single interstitial Al atom in a-W50Si20N30, relaxed from the largest voids, mean over sites by RPBE on r2SCAN geometries (remark: not checked against measurements; a learned potential made the glass; the glass settled further at some sites) → solution energy (against bulk Al) -0.05 eV
TaSi2 (space group P6222, #180), Ni on the Si site (Ni_Si) by PBEsol on r2SCAN geometries (remark: not checked against measurements) → solution energy (against bulk Ni and bulk Si) 0.57 eV
TiAlN2 (space group I41/amd, #141), interstitial O atom (O_i), most stable site, O takes a site of N and pushes that atom out, O next to 2 Al and 3 Ti and 1 N, host N displaced off the lattice sites, O taken from H2O with release of H2 by r2SCAN+rVV10 on rescaled r2SCAN geometries (remark: not checked against measurements) → solution energy (without zero-point energy) 2.95 eV, solution energy (with zero-point energy from r2SCAN) 2.74 eV
single interstitial Y atom in a-Ta36Si14N50, relaxed from the largest voids, mean over sites by PBEsol on r2SCAN geometries (remark: not checked against measurements; a learned potential made the glass; the glass settled further at some sites) → solution energy (against bulk Y) -2.47 eV
Pt (space group Fm-3m, #225), interstitial C atom (C_i), most stable site, C next to 4 Pt, C taken from CH4 with release of H2 by r2SCAN+rVV10 on rescaled r2SCAN geometries (remark: the same calculation in r2SCAN missed its lab check on heats of solution; run without spin, though r2SCAN would give the crystal moments) → solution energy (without zero-point energy) 2.92 eV, solution energy (with zero-point energy from r2SCAN) 2.38 eV
single interstitial Cu atom in a-GeO2, charge -1, Fermi level at mid-gap, mean over cells' lowest sites by PBEsol on r2SCAN geometries (remark: not checked against measurements; a learned potential made the glass) → solution energy (against bulk Cu) 2.62 eV, solution energy (against a free Cu atom) -1.45 eV
WSi2 (space group I4/mmm), interstitial Cu by PBEsol on r2SCAN geometries (remark: not checked against measurements; may not be converged with the cell's size) → solution energy (against bulk Cu) 3.44 eV
single interstitial Rh atom in a-HfO2, charge 0, mean over cells' lowest sites by DFT (r2SCAN) (remark: not checked against measurements; a learned potential made the glass; the glass settled further in some cells) → solution energy (against bulk Rh) 2.31 eV, solution energy (against a free Rh atom) -3.10 eV
an extra Ru atom in amorphous HfSiO4, charge +3, Fermi level at mid-gap, mean over cells' lowest sites by r2SCAN+rVV10 on r2SCAN geometries (remark: not checked against measurements; a learned potential made the glass) → solution energy (against bulk Ru) 4.08 eV, solution energy (against a free Ru atom) -2.59 eV
TaN (space group P-6m2), Ag on Ta's site, rich limits set by the pure elements or spontaneous vacancies, ignoring other compounds by RPBE on r2SCAN geometries (remark: not checked against measurements) → solution energy (Ta-rich, Ag from bulk Ag) 4.90 eV, solution energy (N-rich, Ag from bulk Ag) 3.01 eV
Ta2N (space group P-31m, #162), Ti on the Ta site (Ti_Ta) by RPBE on r2SCAN geometries (remark: not checked against measurements) → solution energy (against bulk Ti and bulk Ta) -0.85 eV
densified amorphous SiO2, one CH4 molecule, at one cell's lowest site, centred 2.97 Å from the nearest atom of the undisturbed glass, closest contact H to O 2.52 Å by rev-vdW-DF2 on r2SCAN+rVV10 geometries (remark: not checked against measurements; the glass is a bond-switching model) → solution energy (from the free gas, negative if bound) -0.11 eV
Y_i in a-SiN:H ([H] = 20 at.%), charge +1, Fermi level at mid-gap, mean over cells' lowest sites by PBEsol on r2SCAN geometries (remark: not checked against measurements; the glass is a bond-switching model) → solution energy (against bulk Y) -2.10 eV, solution energy (against a free Y atom) -6.71 eV
one extra In atom in 7% F fluorosilicate glass (SiOF), charge +3, Fermi level at mid-gap, mean over cells' lowest sites by r2SCAN+rVV10 on r2SCAN geometries (remark: not checked against measurements; the glass is a bond-switching model) → solution energy (against bulk In) 7.04 eV, solution energy (against a free In atom) 4.39 eV
extra Sn atom in organosilicate glass (SiCOH), CH2 bridge fraction 25%, charge +2, Fermi level at mid-gap, mean over cells' lowest sites by PBEsol on r2SCAN geometries (remark: not checked against measurements; the glass is a bond-switching model) → solution energy (against bulk Sn) 3.88 eV, solution energy (against a free Sn atom) 0.31 eV
Ti5Si3 (space group P63/mcm, #193), Zn on the Si site (Zn_Si), rich limits set by the pure elements or spontaneous vacancies, ignoring other compounds by DFT (r2SCAN) (remark: not checked against measurements) → solution energy (Ti-rich, Zn from bulk Zn) -0.34 eV, solution energy (Si-rich, Zn from bulk Zn) 1.83 eV
single interstitial Ru atom in a-Hf2Si2O5N2, charge +3, Fermi level at mid-gap, mean over cells' lowest sites by PBEsol on r2SCAN geometries (remark: not checked against measurements; a learned potential made the glass) → solution energy (against bulk Ru) 4.52 eV, solution energy (against a free Ru atom) -3.25 eV
single interstitial Sb atom in a-Si2N2O, charge +3, Fermi level at mid-gap, mean over cells' lowest sites by DFT (r2SCAN) (remark: not checked against measurements; a learned potential made the glass; the guest binds to a flaw of the glass in some cells) → solution energy (against bulk Sb) 6.07 eV, solution energy (against a free Sb atom) 3.53 eV
non-crystalline SiCN hydrogenated to 39 at.% H (cell formula Si36N22C28H54), one triplet O2 molecule, at one cell's lowest site, centred 2.31 Å from the nearest atom of the undisturbed glass, closest contact O to H 2.39 Å by r2SCAN on r2SCAN+rVV10 geometries (remark: not checked against measurements; the glass is a bond-switching model; the search can miss sites where the gas takes an electron or reacts) → solution energy (from the free gas, negative if bound) 0.02 eV
single interstitial Sn atom in a-Ta75Si25, relaxed from the largest voids, mean over sites by RPBE on r2SCAN geometries (remark: not checked against measurements; a learned potential made the glass) → solution energy (against bulk Sn) 2.10 eV
a-Si:H (10% H, H12Si108 cell), one H2 molecule, at one cell's lowest site, centred 2.7 Å from the nearest atom of the undisturbed glass, closest contact H to H 2.37 Å by r2SCAN+rVV10 (remark: not checked against measurements; a learned potential made the glass) → solution energy (from the free gas, negative if bound) -0.13 eV, zero-point correction to the solution energy 0.04 eV
single interstitial Ru atom in a-La2O3, charge 0, mean over cells' lowest sites by HSE06 on r2SCAN geometries (remark: not checked against measurements; a learned potential made the glass; the glass settled further in some cells; this method may prefer other sites) → solution energy (against a free Ru atom) -3.24 eV
Rh (space group Fm-3m), C trapped at a vacancy, C next to 5 Rh, including the vacancy's formation, C taken from diamond by r2SCAN+rVV10 on rescaled r2SCAN geometries (remark: not checked against measurements) → solution energy (without zero-point energy) 2.48 eV
HfO2 with an amorphous structure, one He atom, at one cell's lowest site, centred 2.57 Å from the nearest atom of the undisturbed glass, closest contact He to O 2.60 Å by PBE0-D3(BJ) on r2SCAN+rVV10 geometries (remark: not checked against measurements; a learned potential made the glass) → solution energy (from the free gas, negative if bound) 0.07 eV
RhAl (space group Pm-3m, #221), bound Cl–vacancy pair, with the vacancy on the Rh site,, Cl next to 8 Al and 5 Rh, including the vacancy's formation, Cl taken from Cl2 gas, removed Rh referred to the pure element by DFT (r2SCAN) (remark: not checked against measurements) → solution energy (without zero-point energy) 4.83 eV, solution energy (with zero-point energy) 4.84 eV
a-SiBCN (8 at.% H, Si28B24N54C8H10 supercell), one HF molecule, at one cell's lowest site, centred 2.58 Å from the nearest atom of the undisturbed glass, closest contact H to N 1.60 Å by PBE0-D3(BJ) on r2SCAN+rVV10 geometries (remark: not checked against measurements; the glass is a bond-switching model; for the intact gas, which may also react with the glass) → solution energy (from the free gas, negative if bound) -0.75 eV
an extra Si atom in amorphous Cu50Ta50, relaxed from the largest voids, mean over sites by RPBE on r2SCAN geometries (remark: not checked against measurements; a learned potential made the glass) → solution energy (against bulk Si) -0.60 eV
single interstitial Ga atom in a-Si3N4, charge 0, mean over cells' lowest sites by HSE06 on r2SCAN geometries (remark: not checked against measurements; a learned potential made the glass; the guest binds to a flaw of the glass in some cells; charge or spin leaves the guest in some cells) → solution energy (against a free Ga atom) -0.95 eV
single interstitial Cd atom in a-SiO2, charge +2, Fermi level at mid-gap, mean over cells' lowest sites by PBEsol on r2SCAN geometries (remark: not checked against measurements; a learned potential made the glass) → solution energy (against bulk Cd) 3.19 eV, solution energy (against a free Cd atom) 2.00 eV
single interstitial K atom in a-InGaZnO4, charge +1, Fermi level at mid-gap, mean over cells' lowest sites by HSE06 on r2SCAN geometries (remark: not checked against measurements; a learned potential made the glass) → solution energy (against a free K atom) -3.41 eV
single interstitial Cs atom in a-Al2O3, charge +1, Fermi level at mid-gap, mean over cells' lowest sites by HSE06 on r2SCAN geometries (remark: not checked against measurements; a learned potential made the glass; the glass settled further in some cells) → solution energy (against a free Cs atom) -0.89 eV
single interstitial Mo atom in a-Ti47N33O20, relaxed from the largest voids, mean over sites by PBEsol on r2SCAN geometries (remark: not checked against measurements; a learned potential made the glass; the glass settled further at some sites) → solution energy (against bulk Mo) 0.97 eV